First-principles data

formula, symmetry, theory, result
INaO6Pd, P312, r2SCAN shifted to the HSE06 gap, "index of refraction at 589 nm for light polarized perpendicular to the c-axis 2.39; n (E ∥ c, λ = 589 nm) 2.00"
MgO6RuYb2, R-3, r2SCAN shifted to the HSE06 gap, "index of refraction at 589 nm for light polarized perpendicular to the c-axis 2.51; n (E ∥ c, λ = 589 nm) 0.00"
K3TlAc2O6, C2/m, r2SCAN shifted to the HSE06 gap, "n(589 nm, E ⊥ ab) 1.92; refractive index along the a axis at 589 nm 2.04; n (E ∥ b, λ = 589 nm) 2.05"
BrSe2, C2/m, r2SCAN+rVV10 shifted to the HSE06 gap, "n (λ = 589 nm, E at 56° to c) 2.85; n(589 nm) at 32° from the a axis 4.50; n (E ∥ b, λ = 589 nm) 4.64"
C2H6N4NaO4P, C2/c, r2SCAN+rVV10 shifted to the HSE06 gap, "n(589 nm) at 5° from the a axis 1.59; n (E ∥ b, λ = 589 nm) 1.60; n (λ = 589 nm, E nearly ⊥ ab) 1.68"
InPd2SbZr2, I-42d, r2SCAN shifted to the HSE06 gap, "index of refraction at 589 nm for light polarized perpendicular to the c-axis 4.78; n (E ∥ c, λ = 589 nm) 5.18"
B2InNbO6, Pmn21, r2SCAN shifted to the HSE06 gap, "refractive index along the a axis at 589 nm 2.05; n (E ∥ b, λ = 589 nm) 2.14; n (E ∥ c, λ = 589 nm) 2.01"
RbPuTiCl6, C2/c, r2SCAN+U+rVV10 shifted to the HSE06 gap, "n (E ∥ b, λ = 589 nm) 0.98; n(589 nm) at 5° from the a axis 1.55; n (λ = 589 nm, E nearly ⊥ ab) 1.71"
Ru2Ge3, P-4c2, r2SCAN shifted to the HSE06 gap, "index of refraction at 589 nm for light polarized perpendicular to the c-axis 5.03; n (E ∥ c, λ = 589 nm) 5.59"
C14H8N2S2, P21/c, r2SCAN+rVV10 shifted to the HSE06 gap, "n(589 nm) at 31° from the a axis 2.09; n (λ = 589 nm, E at 10° to c) 2.19; n (E ∥ b, λ = 589 nm) 2.44"
CsLi2ScI6, R-3, r2SCAN+rVV10 shifted to the HSE06 gap, "index of refraction at 589 nm for light polarized perpendicular to the c-axis 1.97; n (E ∥ c, λ = 589 nm) 1.94"
C18H16N2S4, P21/c, r2SCAN+rVV10 shifted to the HSE06 gap, "n (E ∥ b, λ = 589 nm) 1.96; n (λ = 589 nm, E at 36° to c) 1.98; n(589 nm) at 51° from the a axis 2.12"
CrNaO6Ti2, C2/c, r2SCAN+U shifted to the HSE06 gap, "n (λ = 589 nm, E at 53° to c) 2.03; n(589 nm) at 31° from the a axis 2.07; n (E ∥ b, λ = 589 nm) 2.08"
ordered Mg0.5Hg0.5Se, P-4m2, r2SCAN+rVV10 shifted to the HSE06 gap, "index of refraction at 589 nm for light polarized perpendicular to the c-axis 2.80; n (E ∥ c, λ = 589 nm) 2.83"
AuCrS2, R3m, r2SCAN shifted to the HSE06 gap, "index of refraction at 589 nm for light polarized perpendicular to the c-axis 3.76; n (E ∥ c, λ = 589 nm) 4.40"
NiO2Rb3, P41212, r2SCAN shifted to the HSE06 gap, "index of refraction at 589 nm for light polarized perpendicular to the c-axis 1.86; n (E ∥ c, λ = 589 nm) 1.79"
Cs4Se8Sm3Tm, R-3m, r2SCAN+rVV10 shifted to the HSE06 gap, "index of refraction at 589 nm for light polarized perpendicular to the c-axis 2.49; n (E ∥ c, λ = 589 nm) 2.37"
F5FeMg, P21/c, r2SCAN+U shifted to the HSE06 gap, "n (E ∥ c, λ = 589 nm) 1.48; RI (589 nm, ⊥ bc plane) 1.51; n (E ∥ b, λ = 589 nm) 1.51"
F3O3V2, P1, r2SCAN+U shifted to the HSE06 gap, "refractive index at 589 nm in a direction 46° from the b axis 1.96; n(589 nm) at 28° from the a axis 2.25; n (λ = 589 nm, E at 44° to c) 2.48"
V3SIBr6, Cm, r2SCAN+U+rVV10 shifted to the HSE06 gap, "n (λ = 589 nm, E at 37° to c) 2.31; n(589 nm) at 38° from the a axis 2.64; n (E ∥ b, λ = 589 nm) 2.98"
O6Se2Ti, R3, r2SCAN+rVV10 shifted to the HSE06 gap, "index of refraction at 589 nm for light polarized perpendicular to the c-axis 2.17; n (E ∥ c, λ = 589 nm) 1.96"
F7In3Zr, P1, r2SCAN+rVV10 shifted to the HSE06 gap, refractive index at 589 nm in a direction 41° from the b axis 2.06; refractive index at 589 nm in a direction 51° from the b axis 2.22; n(589 nm) at 35° from the a axis 2.29
CrF6In2Mg, I4/mmm, r2SCAN+U shifted to the HSE06 gap, "index of refraction at 589 nm for light polarized perpendicular to the c-axis 1.88; n (E ∥ c, λ = 589 nm) 1.92"
O12PdRb2Te3, R-3m, r2SCAN shifted to the HSE06 gap, "index of refraction at 589 nm for light polarized perpendicular to the c-axis 2.10; n (E ∥ c, λ = 589 nm) 2.15"